DFT results

[r2SCAN+rVV10] BiRb3O3 in P213, cubic: density = 5.21 g/cm³, energy above competing phases = -96 meV/atom, cohesive energy = 3.44 eV/atom
[r2SCAN+rVV10] GaZrSc3Si2Te (010) surface in Cmcm, orthorhombic: surface energy = 0.26 J/m2
[r²SCAN] Pd7Fe2 in P-31m, trigonal: magnetic moment = 0.98 μB/atom
[r²SCAN] Rh2Ti2V2N3 in P-3m1: bulk modulus = 232 GPa